{"compound": "Si-terminated HfSi(210) (unit cell with b < c < a) with an adsorbed layer of CO", "system": "1.07 nm² cell", "method": "optB88-vdW//rev-vdW-DF2", "remark": "not checked against measurements; a forced packing, past saturation", "mean adsorption energy per adsorbate at 15.0 per nm² (negative values mean binding) [eV]": -0.64}
{"compound": "adlayer of cod molecules on the (111) surface of platinum", "system": "1.29 nm² cell, cod: 1,5-cyclooctadiene", "method": "rev-vdW-DF2", "remark": "not checked against measurements", "mean adsorption energy per adsorbate at 0.8 per nm² (negative values mean binding) [eV]": -2.26, "mean adsorption energy per adsorbate at 1.6 per nm² (negative values mean binding) [eV]": -2.03, "mean adsorption energy per adsorbate at 2.3 per nm² (negative values mean binding) [eV]": -1.93, "mean adsorption energy per adsorbate at 3.1 per nm² (negative values mean binding) [eV]": -1.80}
{"compound": "NH3(ads) on Rh(211)", "system": "1.07 nm² cell", "method": "rev-vdW-DF2", "remark": "at best metastable in rev-vdW-DF2", "mean adsorption energy per adsorbate at 8.4 per nm² (negative values mean binding) [eV]": -0.63, "mean adsorption energy per adsorbate at 9.4 per nm² (negative values mean binding) [eV]": -0.54}
{"compound": "AlF(ads) on Mo(111)", "system": "1.2 nm² cell", "method": "r²SCAN+rVV10//rev-vdW-DF2", "remark": "not checked against measurements", "mean adsorption energy per adsorbate at 0.8 per nm² (negative values mean binding) [eV]": -3.73, "mean adsorption energy per adsorbate at 3.3 per nm² (negative values mean binding) [eV]": -3.76, "mean adsorption energy per adsorbate at 5.8 per nm² (negative values mean binding) [eV]": -3.67, "mean adsorption energy per adsorbate at 7.5 per nm² (negative values mean binding) [eV]": -3.62, "mean adsorption energy per adsorbate at 9.2 per nm² (negative values mean binding) [eV]": -3.57, "mean adsorption energy per adsorbate at 11.6 per nm² (negative values mean binding) [eV]": -3.55}
{"compound": "CH3* on Si-terminated IrSi(011) (axis setting b < a < c)", "system": "1.57 nm² cell", "method": "RPBE//rev-vdW-DF2", "remark": "not checked against measurements; a forced packing, past saturation", "mean adsorption energy per adsorbate at 11.4 per nm² (negative values mean binding) [eV]": -1.12, "mean adsorption energy per adsorbate at 12.1 per nm² (negative values mean binding) [eV]": -0.96}
{"compound": "an adlayer of chd on Ru/Si-terminated CsCl-type RuSi(110)", "system": "1.7 nm² cell, chd: 1,3-cyclohexadiene", "method": "optB88-vdW//rev-vdW-DF2", "remark": "not checked against measurements; a forced packing, past saturation", "mean adsorption energy per adsorbate at 2.9 per nm² (negative values mean binding) [eV]": -0.83}
{"compound": "CO adsorbed on Si-terminated tetragonal MoSi2(112)", "system": "1.24 nm² cell", "method": "optB88-vdW//rev-vdW-DF2", "remark": "not checked against measurements; the surface itself rearranges; lies above a mixture of thinner and denser layers in rev-vdW-DF2", "mean adsorption energy per adsorbate at 3.2 per nm² (negative values mean binding) [eV]": -0.64, "mean adsorption energy per adsorbate at 4.8 per nm² (negative values mean binding) [eV]": -0.68}
{"compound": "an adlayer of NH3 on N-terminated ε-TaN(10-11)", "system": "1.12 nm² cell", "method": "rev-vdW-DF2", "remark": "not checked against measurements; the program warned about an electronic state", "mean adsorption energy per adsorbate at 7.1 per nm² (negative values mean binding) [eV]": -0.84}
{"compound": "an adlayer of dmbd on Al-terminated RuAl(100)", "system": "1.61 nm² cell, dmbd: 2,3-dimethylbutadiene", "method": "r²SCAN+rVV10//rev-vdW-DF2", "remark": "not checked against measurements; at best metastable in rev-vdW-DF2; a forced packing, past saturation", "mean adsorption energy per adsorbate at 5.0 per nm² (negative values mean binding) [eV]": 0.63}
{"compound": "NO(ads) on Ru(0001)", "system": "1.02 nm² cell", "method": "rev-vdW-DF2", "mean adsorption energy per adsorbate at 1.0 per nm² (negative values mean binding) [eV]": -2.86, "mean adsorption energy per adsorbate at 3.9 per nm² (negative values mean binding) [eV]": -2.78, "mean adsorption energy per adsorbate at 7.9 per nm² (negative values mean binding) [eV]": -2.70, "mean adsorption energy per adsorbate at 9.8 per nm² (negative values mean binding) [eV]": -2.65, "mean adsorption energy per adsorbate at 11.8 per nm² (negative values mean binding) [eV]": -2.63, "mean adsorption energy per adsorbate at 13.8 per nm² (negative values mean binding) [eV]": -2.49}
{"compound": "C6H6(ads) on W(110)", "system": "1.78 nm² cell", "method": "RPBE//rev-vdW-DF2", "remark": "not checked against measurements; a forced packing, past saturation", "mean adsorption energy per adsorbate at 3.9 per nm² (negative values mean binding) [eV]": 0.89}
{"compound": "CH3/NiAl(110), Al/Ni-terminated surface", "system": "0.94 nm² cell", "method": "rev-vdW-DF2", "remark": "not checked against measurements; the surface itself rearranges; at best metastable in rev-vdW-DF2; a forced packing, past saturation", "mean adsorption energy per adsorbate at 12.8 per nm² (negative values mean binding) [eV]": -1.12}
{"compound": "an adlayer of PF3 on Co(0001)", "system": "0.85 nm² cell", "method": "RPBE//rev-vdW-DF2", "remark": "not checked against measurements", "mean adsorption energy per adsorbate at 1.2 per nm² (negative values mean binding) [eV]": -0.85, "mean adsorption energy per adsorbate at 2.4 per nm² (negative values mean binding) [eV]": -0.82, "mean adsorption energy per adsorbate at 3.5 per nm² (negative values mean binding) [eV]": -0.80, "mean adsorption energy per adsorbate at 4.7 per nm² (negative values mean binding) [eV]": -0.78, "mean adsorption energy per adsorbate at 5.9 per nm² (negative values mean binding) [eV]": -0.08}
{"compound": "an adlayer of C6H6 on Al-terminated Al3Ti(110)", "system": "1.87 nm² cell", "method": "r²SCAN+rVV10//rev-vdW-DF2", "remark": "not checked against measurements", "mean adsorption energy per adsorbate at 0.5 per nm² (negative values mean binding) [eV]": -0.52, "mean adsorption energy per adsorbate at 1.1 per nm² (negative values mean binding) [eV]": -0.51, "mean adsorption energy per adsorbate at 1.6 per nm² (negative values mean binding) [eV]": -0.51, "mean adsorption energy per adsorbate at 2.1 per nm² (negative values mean binding) [eV]": -0.50}
{"compound": "layer of adsorbed NO on silicon-terminated NbSi2 (10-12)", "system": "1.53 nm² cell", "method": "RPBE//rev-vdW-DF2", "remark": "not checked against measurements; the surface itself rearranges; at best metastable in rev-vdW-DF2; lies above a mixture of thinner and denser layers in rev-vdW-DF2", "mean adsorption energy per adsorbate at 9.1 per nm² (negative values mean binding) [eV]": -1.37}
{"compound": "adsorbed layer of 1,3-C6H8 on Ir(211)", "system": "1.82 nm² cell, chd: 1,3-cyclohexadiene", "method": "optB88-vdW//rev-vdW-DF2", "remark": "not checked against measurements; a forced packing, past saturation", "mean adsorption energy per adsorbate at 4.4 per nm² (negative values mean binding) [eV]": -1.00}
{"compound": "NO/Al3Sc(111), Al/Sc-terminated surface", "system": "1.16 nm² cell", "method": "rev-vdW-DF2", "remark": "not checked against measurements", "mean adsorption energy per adsorbate at 0.9 per nm² (negative values mean binding) [eV]": -3.22, "mean adsorption energy per adsorbate at 3.4 per nm² (negative values mean binding) [eV]": -3.27}
{"compound": "an adlayer of C6H6 on Si-terminated C54-TiSi2(111)", "system": "1.36 nm² cell", "method": "rev-vdW-DF2", "remark": "not checked against measurements; the surface itself rearranges; a forced packing, past saturation", "mean adsorption energy per adsorbate at 4.4 per nm² (negative values mean binding) [eV]": 1.14}
{"compound": "an adlayer of AlF on Al-terminated γ-TiAl(110)", "system": "1.37 nm² cell", "method": "r²SCAN+rVV10//rev-vdW-DF2", "remark": "not checked against measurements; at best metastable in rev-vdW-DF2; lies above a mixture of thinner and denser layers in rev-vdW-DF2; the slab's lower magnetic state isn't used", "mean adsorption energy per adsorbate at 11.0 per nm² (negative values mean binding) [eV]": -2.45}
{"compound": "an adlayer of AlF on Al-terminated Al3Ta(110)", "system": "1.4 nm² cell", "method": "rev-vdW-DF2", "remark": "not checked against measurements; at best metastable in rev-vdW-DF2; lies above a mixture of thinner and denser layers in rev-vdW-DF2", "mean adsorption energy per adsorbate at 6.5 per nm² (negative values mean binding) [eV]": -1.79}
{"compound": "adlayer of tmeda on Si-terminated NiSi2(111)", "system": "1.54 nm² cell, tmeda: tetramethylethylenediamine", "method": "RPBE//rev-vdW-DF2", "remark": "not checked against measurements; lies above a mixture of thinner and denser layers in rev-vdW-DF2", "mean adsorption energy per adsorbate at 2.0 per nm² (negative values mean binding) [eV]": 0.24}
{"compound": "layer of adsorbed NO on silicon-terminated Mo5Si3 (110)", "system": "1.01 nm² cell", "method": "r²SCAN+rVV10//rev-vdW-DF2", "remark": "not checked against measurements; the surface itself rearranges", "mean adsorption energy per adsorbate at 9.9 per nm² (negative values mean binding) [eV]": -1.96, "mean adsorption energy per adsorbate at 10.9 per nm² (negative values mean binding) [eV]": -1.90}
{"compound": "an adlayer of PF3 on Co/Si-terminated CoSi2(110)", "system": "1.21 nm² cell", "method": "r²SCAN+rVV10//rev-vdW-DF2", "remark": "not checked against measurements", "mean adsorption energy per adsorbate at 5.8 per nm² (negative values mean binding) [eV]": -1.50}
{"compound": "layer of NO adsorbates on the mixed Sc–Si termination of ScSi(010) (axis convention c < a < b)", "system": "1.16 nm² cell", "method": "RPBE//rev-vdW-DF2", "remark": "not checked against measurements; the surface itself rearranges; the program warned about an electronic state", "mean adsorption energy per adsorbate at 3.4 per nm² (negative values mean binding) [eV]": -2.60}
{"compound": "an adlayer of CO on N/Ti-terminated TiN(100)", "system": "1.07 nm² cell", "method": "RPBE//rev-vdW-DF2", "remark": "not checked against measurements; at best metastable in rev-vdW-DF2; a forced packing, past saturation", "mean adsorption energy per adsorbate at 15.8 per nm² (negative values mean binding) [eV]": 0.64}